First-principles data

ScRhCoSi₂ [C2], uniaxial [100] strain of +0.5% by PBEsol -> theoretical energy gap 0.00 eV
Nb₅Pb [Cmmm] by v2-sregTM -> theoretical energy gap 0.00 eV